Relaxed structures from a DFT study of Au on Al's site at the Sb core of the 30° Shockley partial in AlSb (F-43m)

They can include metastable forms and reference structures, such as a clean host or a free molecule. Learned potentials proposed many of the starting structures, and made any amorphous part.

The defect in the dipole's cell (Al287AuSb288, charge -2), relaxed in r2SCAN:
576
Lattice="23.3494 -21.4254 1.0394 22.1577 21.4254 -0.9375 0 0 17.4789" pbc="T T T"
Sb 13.61 10.257 -0.404
Al 16.151 11.134 -0.264
Al 31.293 11.151 -0.327
Sb 18.722 6.68 -0.211
Sb 26.305 6.67 -0.178
Al 21.247 7.559 -0.177
Al 28.819 7.558 -0.237
Sb 21.226 10.236 -0.191
Sb 28.789 10.229 -0.24
Al 23.749 11.123 -0.185
Sb 16.182 13.817 -0.236
Al 18.722 14.7 -0.156
Al 26.273 14.693 -0.177
Sb 23.863 3.105 -0.09
Al 18.77 4.001 -0.139
Al 26.375 3.997 -0.117
Sb 23.754 13.799 -0.146
Sb 18.791 17.377 -0.064
Sb 26.305 17.367 -0.096
Al 16.535 0.423 0.019
Al 23.99 0.432 0.043
Al 21.332 18.284 -0.036
Sb 14.108 -0.467 0.163
Al 14.139 -3.106 0.288
Al 29.266 -3.114 0.255
Sb 31.909 -7.554 0.421
Sb 34.463 -3.904 0.416
Al 11.686 -6.831 0.508
Al 34.443 -6.61 0.523
Sb 11.713 -4.211 0.524
Sb 9.138 -7.624 0.648
Al 6.654 -3.14 0.78
Al 37.024 -3.062 0.91
Sb 6.698 -0.453 0.931
Al 4.256 0.48 1.037
Sb 44.9 -0.461 1.166
Al 42.402 0.447 1.233
Sb 4.615 3.139 1.319
Sb 37.192 -0.402 1.367
Al 7.198 3.989 1.403
Sb 7.245 6.68 1.496
Al 37.577 4.083 1.617
Sb 37.619 6.743 1.657
Al 9.797 7.551 1.7
Sb 12.419 3.089 1.796
Sb 35.07 3.261 1.81
Al 32.583 7.625 1.806
Sb 32.566 10.284 1.833
Al 12.342 11.174 1.759
Al 14.903 3.999 1.934
Sb 14.918 6.691 1.86
Sb 30.091 6.681 1.94
Sb 17.433 10.258 1.934
Sb 10.55 -0.595 2.031
Al 30.153 4.006 2.005
Sb 22.517 6.667 2.016
Al 17.439 7.579 1.958
Al 25.036 7.553 2.007
Sb 25.006 10.226 1.997
Al 19.963 11.136 1.992
Al 27.523 11.113 1.953
Sb 19.98 13.813 2.032
Sb 27.516 13.781 1.989
Sb 32.739 -0.449 2.12
Sb 20.059 3.109 2.068
Sb 27.648 3.109 2.07
Al 22.577 3.992 2.081
Al 22.508 14.702 2.05
Sb 22.564 17.378 2.142
Al 25.091 18.284 2.117
Sb 25.299 -0.458 2.221
Al 20.202 0.437 2.248
Al 27.807 0.437 2.182
Sb 17.699 -0.442 2.293
Sb 20.401 -18.298 2.396
Al 22.923 -17.392 2.359
Sb 22.994 -14.716 2.442
Sb 22.923 -4.013 2.378
Al 17.851 -3.109 2.409
Al 25.443 -3.129 2.382
Au 12.975 0.526 2.375
Al 17.973 -13.803 2.507
Al 25.525 -13.827 2.453
Sb 17.976 -11.135 2.536
Sb 25.548 -11.148 2.484
Al 28.082 -10.262 2.531
Al 20.493 -10.245 2.486
Sb 20.467 -7.574 2.469
Sb 28.072 -7.582 2.501
Al 22.986 -6.686 2.451
Sb 15.352 -4.011 2.503
Sb 30.562 -4.006 2.481
Al 33.089 -3.073 2.532
Al 15.414 -6.677 2.554
Al 30.603 -6.684 2.582
Al 10.377 -3.189 2.607
Al 35.054 0.723 2.618
Sb 33.163 -11.173 2.687
Al 12.933 -10.274 2.678
Sb 12.918 -7.617 2.715
Sb 35.714 -7.551 2.74
Al 7.867 -6.75 2.846
Sb 7.887 -4.099 2.912
Al 38.264 -6.698 2.979
Al 8.225 0.394 2.985
Sb 38.324 -4.018 3.07
Al 40.887 -3.142 3.17
Sb 3.085 -0.459 3.237
Al 0.595 0.455 3.301
Sb 41.15 -0.472 3.398
Al 38.653 0.402 3.503
Sb 8.513 3.05 3.563
Sb 38.801 3.103 3.751
Al 11.096 3.915 3.893
Sb 11.06 6.63 3.923
Al 36.365 7.616 3.862
Al 33.865 4.183 4.006
Sb 33.826 6.821 3.997
Al 13.599 7.549 4.014
Sb 13.609 10.251 3.969
Al 31.306 11.145 4.039
Al 28.827 7.57 4.129
Sb 28.794 10.24 4.127
Al 16.147 11.138 4.107
Sb 16.172 13.824 4.14
Sb 16.225 3.097 4.152
Sb 31.422 3.11 4.176
Al 18.75 3.986 4.229
Al 26.376 3.997 4.248
Sb 18.715 6.669 4.155
Sb 26.313 6.672 4.189
Al 21.241 7.555 4.194
Sb 21.226 10.234 4.178
Al 23.75 11.125 4.186
Sb 23.765 13.803 4.223
Al 18.712 14.701 4.219
Al 26.287 14.698 4.19
Al 31.517 0.414 4.33
Sb 23.866 3.107 4.273
Sb 18.772 17.378 4.319
Sb 26.343 17.376 4.273
Al 21.31 18.282 4.34
Sb 21.528 -0.453 4.417
Sb 29.017 -0.457 4.412
Al 24.028 0.436 4.396
Sb 24.168 -18.291 4.537
Al 26.71 -17.391 4.55
Al 16.36 0.427 4.464
Al 19.146 -17.399 4.597
Sb 26.785 -14.712 4.641
Al 21.733 -13.823 4.635
Sb 24.257 -7.58 4.644
Sb 19.14 -4.017 4.586
Sb 26.727 -4.022 4.59
Al 21.648 -3.123 4.554
Al 29.251 -3.12 4.631
Sb 13.885 -0.501 4.623
Sb 19.214 -14.72 4.674
Al 29.33 -13.831 4.708
Sb 21.75 -11.146 4.667
Sb 29.361 -11.144 4.729
Al 24.275 -10.256 4.665
Al 16.718 -10.247 4.731
Sb 16.692 -7.582 4.72
Al 19.202 -6.685 4.656
Al 26.785 -6.697 4.672
Al 14.108 -3.124 4.715
Sb 14.212 -11.156 4.829
Al 31.901 -10.247 4.848
Sb 31.914 -7.551 4.79
Sb 34.482 -3.902 4.781
Al 11.622 -6.668 4.878
Al 34.45 -6.609 4.889
Sb 11.585 -3.983 4.871
Sb 9.13 -7.617 5.013
Al 6.714 -3.154 5.136
Sb 6.978 -0.473 5.236
Al 35.114 0.721 5.233
Al 37.065 -3.096 5.259
Al 4.46 0.45 5.378
Sb 44.82 -0.461 5.561
Al 42.324 0.449 5.639
Sb 37.428 -0.47 5.715
Sb 4.646 3.127 5.678
Al 7.215 3.991 5.726
Sb 7.253 6.681 5.853
Al 37.604 4.084 5.955
Sb 37.628 6.744 6.025
Sb 35.114 3.238 6.133
Al 9.796 7.565 6.062
Al 12.342 11.177 6.127
Sb 12.394 3.024 6.188
Sb 14.889 6.655 6.232
Al 32.576 7.633 6.209
Sb 32.563 10.288 6.217
Al 14.93 3.961 6.31
Al 30.142 4.01 6.342
Sb 30.084 6.685 6.308
Al 17.425 7.549 6.323
Sb 17.421 10.234 6.3
Al 27.528 11.114 6.324
Sb 20.071 3.111 6.428
Sb 27.639 3.11 6.439
Al 22.588 3.995 6.448
Sb 22.523 6.67 6.383
Al 25.042 7.555 6.373
Sb 25.01 10.228 6.365
Al 19.955 11.121 6.359
Sb 19.979 13.8 6.397
Sb 27.518 13.783 6.365
Al 22.507 14.696 6.415
Sb 32.959 -0.389 6.472
Sb 22.568 17.374 6.501
Al 25.094 18.287 6.472
Sb 17.776 -0.458 6.597
Sb 25.268 -0.462 6.61
Al 20.262 0.44 6.589
Al 27.765 0.437 6.582
Al 22.911 -17.392 6.731
Sb 20.385 -18.297 6.77
Sb 22.989 -14.715 6.812
Al 25.519 -13.818 6.823
Sb 20.466 -7.575 6.843
Al 22.985 -6.689 6.824
Sb 22.921 -4.017 6.753
Sb 30.587 -3.984 6.845
Al 17.875 -3.126 6.767
Al 25.439 -3.131 6.755
Al 12.709 0.405 6.822
Al 17.979 -13.801 6.873
Sb 17.978 -11.133 6.908
Sb 25.549 -11.14 6.853
Al 28.084 -10.254 6.902
Al 20.494 -10.246 6.858
Sb 28.081 -7.572 6.87
Al 15.432 -6.722 6.921
Al 30.616 -6.668 6.949
Sb 15.386 -4.064 6.863
Al 33.12 -3.038 6.889
Al 12.933 -10.283 7.012
Sb 12.921 -7.627 7.004
Sb 33.161 -11.164 7.062
Sb 35.71 -7.549 7.113
Al 7.872 -6.759 7.222
Al 10.391 -3.274 7.184
Sb 7.873 -4.101 7.314
Al 38.257 -6.693 7.361
Sb 38.304 -4.011 7.468
Sb 3.124 -0.453 7.529
Al 40.865 -3.132 7.553
Al 0.629 0.457 7.617
Al 8.02 0.471 7.552
Sb 10.394 -0.661 7.827
Sb 41.055 -0.455 7.82
Sb 8.469 3.107 7.948
Al 38.55 0.477 7.963
Sb 38.784 3.15 8.136
Al 36.361 7.619 8.228
Al 11.074 3.912 8.299
Al 33.864 4.06 8.348
Sb 11.062 6.621 8.283
Sb 13.607 10.247 8.337
Sb 33.851 6.73 8.355
Al 13.601 7.547 8.39
Al 31.293 11.145 8.413
Sb 16.266 3.103 8.534
Sb 31.388 3.137 8.534
Sb 18.721 6.678 8.524
Al 28.82 7.557 8.503
Sb 21.225 10.235 8.548
Sb 28.789 10.228 8.5
Al 16.149 11.127 8.474
Sb 16.18 13.812 8.504
Al 31.604 0.475 8.615
Sb 23.865 3.105 8.646
Al 18.787 4.001 8.595
Al 26.377 3.997 8.621
Sb 26.306 6.67 8.561
Al 21.249 7.559 8.562
Al 23.75 11.123 8.555
Sb 23.755 13.799 8.594
Al 18.719 14.697 8.583
Al 26.275 14.692 8.562
Sb 26.303 17.366 8.645
Sb 29.097 -0.447 8.744
Sb 18.789 17.375 8.676
Al 21.329 18.282 8.703
Sb 21.499 -0.454 8.807
Al 16.575 0.442 8.787
Al 24.003 0.433 8.784
Sb 24.177 -18.29 8.898
Al 26.719 -17.393 8.905
Al 21.645 -3.125 8.928
Sb 14.121 -0.495 8.922
Al 19.145 -17.394 8.975
Sb 19.213 -14.717 9.046
Sb 26.786 -14.714 9.001
Al 21.733 -13.822 9.006
Sb 21.755 -11.146 9.037
Al 24.279 -10.254 9.035
Sb 24.265 -7.578 9.013
Al 19.197 -6.689 9.03
Al 26.793 -6.69 9.039
Sb 19.136 -4.018 8.963
Sb 26.74 -4.014 8.955
Al 29.266 -3.113 8.992
Al 29.332 -13.841 9.069
Sb 29.36 -11.151 9.097
Al 16.711 -10.261 9.107
Sb 16.687 -7.596 9.105
Al 14.152 -3.173 9.053
Sb 14.191 -11.139 9.197
Al 31.896 -10.247 9.221
Sb 31.907 -7.551 9.164
Al 11.69 -6.861 9.243
Sb 34.462 -3.904 9.156
Al 34.442 -6.61 9.263
Sb 11.714 -4.235 9.25
Sb 9.137 -7.628 9.385
Al 6.653 -3.148 9.513
Al 37.024 -3.062 9.65
Sb 6.704 -0.456 9.672
Al 4.255 0.482 9.783
Sb 44.895 -0.462 9.905
Al 42.399 0.448 9.971
Sb 37.191 -0.402 10.106
Sb 4.614 3.141 10.059
Al 7.191 4.002 10.132
Sb 7.24 6.687 10.234
Al 37.577 4.082 10.356
Sb 37.619 6.742 10.396
Al 9.795 7.542 10.438
Sb 35.069 3.261 10.55
Al 32.584 7.623 10.545
Al 12.342 11.17 10.498
Sb 12.433 3.067 10.562
Sb 14.904 6.674 10.603
Sb 32.568 10.282 10.573
Al 14.963 3.99 10.687
Al 30.154 4.006 10.744
Sb 30.092 6.681 10.679
Al 17.439 7.56 10.697
Al 25.04 7.557 10.747
Sb 17.425 10.242 10.673
Sb 25.01 10.23 10.736
Al 19.957 11.126 10.731
Al 27.529 11.117 10.693
Sb 27.522 13.788 10.729
Sb 10.441 -0.672 10.753
Sb 20.069 3.111 10.806
Sb 27.65 3.11 10.809
Al 22.589 3.995 10.82
Sb 22.52 6.67 10.755
Sb 19.976 13.805 10.771
Al 22.504 14.698 10.79
Sb 32.738 -0.448 10.86
Al 27.816 0.438 10.921
Sb 22.56 17.374 10.881
Al 25.086 18.282 10.857
Sb 17.734 -0.452 11.037
Sb 25.311 -0.459 10.96
Al 12.831 0.442 11.025
Al 20.237 0.441 10.989
Sb 20.4 -18.297 11.135
Al 22.922 -17.392 11.097
Sb 22.932 -4.017 11.118
Al 17.878 -3.124 11.149
Al 25.451 -3.129 11.122
Sb 22.992 -14.716 11.181
Al 17.974 -13.81 11.247
Al 25.522 -13.826 11.191
Sb 25.546 -11.147 11.223
Al 20.496 -10.251 11.225
Sb 20.474 -7.58 11.208
Sb 28.07 -7.581 11.241
Al 22.992 -6.69 11.191
Sb 30.56 -4.002 11.221
Sb 17.981 -11.145 11.276
Al 28.079 -10.261 11.27
Al 15.426 -6.709 11.298
Al 30.6 -6.679 11.321
Sb 15.38 -4.038 11.253
Al 33.088 -3.072 11.272
Sb 33.163 -11.18 11.427
Al 12.937 -10.286 11.416
Al 10.411 -3.285 11.37
Al 35.053 0.722 11.358
Sb 12.924 -7.628 11.453
Sb 35.713 -7.554 11.479
Al 7.878 -6.75 11.586
Al 38.262 -6.701 11.718
Sb 7.89 -4.089 11.651
Sb 38.322 -4.02 11.809
Al 8.165 0.452 11.751
Al 40.885 -3.143 11.909
Sb 3.077 -0.46 11.975
Al 0.587 0.456 12.038
Sb 41.147 -0.472 12.136
Al 38.651 0.403 12.242
Sb 8.506 3.082 12.306
Sb 38.8 3.104 12.491
Al 36.365 7.614 12.602
Al 11.094 3.9 12.698
Al 33.865 4.183 12.746
Sb 11.07 6.613 12.655
Sb 33.826 6.821 12.737
Sb 13.608 10.247 12.708
Al 13.606 7.546 12.768
Al 16.147 11.134 12.847
Al 31.308 11.145 12.779
Sb 16.246 3.106 12.919
Sb 31.422 3.11 12.917
Sb 18.716 6.671 12.899
Sb 26.315 6.673 12.928
Al 21.245 7.556 12.934
Al 28.829 7.571 12.869
Sb 21.226 10.234 12.918
Sb 28.796 10.241 12.867
Al 23.752 11.125 12.925
Sb 16.17 13.82 12.878
Al 26.289 14.699 12.932
Sb 23.871 3.108 13.014
Al 18.779 3.991 12.975
Al 26.38 3.999 12.988
Sb 23.766 13.803 12.962
Al 18.711 14.698 12.958
Sb 26.344 17.378 13.011
Al 24.045 0.438 13.134
Al 31.518 0.415 13.071
Sb 18.77 17.376 13.058
Al 21.308 18.28 13.079
Sb 21.549 -0.455 13.155
Sb 29.019 -0.456 13.155
Al 16.401 0.437 13.191
Sb 24.165 -18.29 13.277
Al 19.146 -17.4 13.338
Al 26.707 -17.389 13.292
Sb 19.153 -4.023 13.329
Sb 26.729 -4.022 13.332
Al 21.659 -3.127 13.293
Sb 13.872 -0.469 13.327
Sb 19.214 -14.722 13.416
Sb 26.782 -14.711 13.379
Al 21.733 -13.824 13.376
Al 29.325 -13.829 13.449
Sb 21.751 -11.146 13.409
Al 24.275 -10.257 13.406
Sb 24.258 -7.581 13.386
Al 19.21 -6.693 13.394
Al 26.786 -6.697 13.413
Al 14.104 -3.137 13.428
Al 29.252 -3.118 13.372
Sb 29.359 -11.142 13.467
Al 16.723 -10.259 13.471
Sb 16.703 -7.596 13.463
Sb 31.913 -7.548 13.527
Sb 34.481 -3.901 13.519
Sb 14.214 -11.158 13.571
Al 31.898 -10.244 13.582
Al 11.633 -6.691 13.622
Al 34.449 -6.608 13.627
Sb 11.596 -4.004 13.641
Sb 9.133 -7.615 13.756
Al 6.715 -3.15 13.885
Al 37.065 -3.095 13.998
Sb 6.968 -0.468 13.989
Al 35.114 0.722 13.974
Al 4.445 0.453 14.114
Sb 44.815 -0.462 14.298
Al 42.32 0.45 14.377
Sb 4.64 3.127 14.418
Sb 37.429 -0.469 14.455
Al 7.206 3.994 14.495
Sb 7.251 6.684 14.59
Al 37.604 4.085 14.696
Sb 37.628 6.745 14.767
Al 9.796 7.565 14.798
Sb 35.114 3.238 14.874
Al 32.576 7.635 14.949
Al 12.342 11.179 14.866
Sb 12.389 3.035 14.97
Sb 14.891 6.657 14.981
Sb 30.085 6.686 15.048
Sb 17.422 10.235 15.041
Sb 32.564 10.29 14.958
Al 14.931 3.963 15.08
Al 30.142 4.011 15.082
Sb 22.524 6.671 15.124
Al 17.427 7.551 15.07
Al 25.043 7.555 15.113
Sb 25.009 10.228 15.105
Al 19.955 11.121 15.1
Al 27.527 11.113 15.064
Sb 19.979 13.8 15.135
Sb 27.516 13.781 15.105
Sb 32.959 -0.388 15.213
Sb 20.075 3.113 15.177
Sb 27.639 3.111 15.18
Al 22.592 3.996 15.189
Al 22.507 14.697 15.154
Sb 22.568 17.373 15.239
Al 25.094 18.287 15.212
Sb 17.783 -0.458 15.323
Al 20.267 0.442 15.31
Al 27.765 0.438 15.325
Sb 25.269 -0.461 15.355
Sb 20.384 -18.297 15.51
Al 22.91 -17.391 15.472
Sb 22.922 -4.016 15.497
Al 17.871 -3.127 15.497
Al 25.44 -3.131 15.497
Sb 22.988 -14.714 15.553
Al 17.979 -13.801 15.615
Al 25.518 -13.818 15.565
Sb 25.549 -11.14 15.593
Al 28.084 -10.254 15.644
Al 20.494 -10.246 15.6
Sb 20.467 -7.574 15.588
Sb 28.082 -7.572 15.611
Al 15.43 -6.711 15.645
Al 22.985 -6.689 15.566
Sb 15.379 -4.05 15.59
Sb 30.587 -3.984 15.585
Al 33.12 -3.038 15.629
Al 12.675 0.404 15.59
Sb 17.978 -11.133 15.653
Al 30.616 -6.668 15.688
Sb 33.162 -11.164 15.788
Al 12.934 -10.282 15.755
Sb 12.924 -7.626 15.756
Sb 35.71 -7.547 15.85
Al 10.379 -3.261 15.942
Al 7.87 -6.759 15.966
Al 38.257 -6.693 16.1
Sb 7.868 -4.105 16.058
Sb 38.305 -4.011 16.207
Al 40.866 -3.132 16.292
Sb 3.115 -0.453 16.265
Al 8.026 0.479 16.302
Al 0.624 0.458 16.352
Sb 10.369 -0.671 16.563
Sb 41.056 -0.455 16.561
Al 38.552 0.477 16.703
Sb 8.479 3.116 16.692
Sb 38.785 3.151 16.876
Sb 11.057 6.652 17.01
Al 36.361 7.623 16.969
Al 11.082 3.952 17.096
Al 33.864 4.062 17.088
Sb 33.851 6.732 17.095
Al 13.601 7.559 17.139
Sb 16.259 3.096 17.288
Sb 31.388 3.138 17.274
Al 31.603 0.475 17.356
Sb 21.482 -0.451 17.545
Sb 29.096 -0.447 17.487
Sb 24.176 -18.29 17.637
Al 19.146 -17.393 17.716
Al 26.718 -17.393 17.65
Sb 26.788 -14.714 17.741
Al 21.733 -13.821 17.748
Sb 19.122 -4.009 17.704
Sb 26.739 -4.014 17.698
Al 21.633 -3.122 17.665
Sb 19.213 -14.716 17.788
Al 29.336 -13.843 17.816
Sb 29.362 -11.153 17.836
Sb 21.755 -11.144 17.779
Al 24.279 -10.253 17.777
Al 16.707 -10.247 17.845
Sb 16.676 -7.579 17.841
Sb 24.264 -7.577 17.755
Al 19.188 -6.68 17.768
Al 26.792 -6.69 17.78
Sb 14.189 -11.135 17.941
Al 31.899 -10.251 17.955
